Calculated properties

Calculations on PbGeSi₆C₆Sn₂ (space group Pm) with r²SCAN yield a formation energy of 0.26 eV per atom.
With SevenNet-l3i5 (machine-learned potential), we obtain for ordered Cd₀.₅Hg₀.₅Te (space group P3m1) a formation energy of -0.32 eV per atom.
With AM05, we obtain for NbNiSi (space group P4₂/mmc) (remark: doubtful: it includes the strain energy of another functional's geometry) a formation energy of -0.10 eV per atom.
Calculations on In2Ga2As3Sb (space group R3m) with PET-MAD-S 1.6 (machine-learned potential) yield a formation energy of -0.34 eV per atom.